crystal & symmetry & system & functional & remark & result \\
\hline
HfZrS2Se2 & No. 12 & lattice fixed to that of HfVS2Se2 & DFT-HSE06 & doubtful & calculated lowest direct band-gap energy E_dir 0.228 eV \\
Fe3Ni4Ge & No. 123 & pressure: 8 GPa & vdW-DF2 & - & calculated bandgap energy 0.00 eV \\
CuSiAsS & No. 160 & - & DFT (LDA) & without LO-TO splitting & highest optical phonon frequency at Γ 557 cm-1 \\
MgCN2 & No. 166 & under uniaxial strain of -2.4% in the [11-20] direction & DFT-r2SCAN & - & average volume per atom 10.6 Å^3/atom \\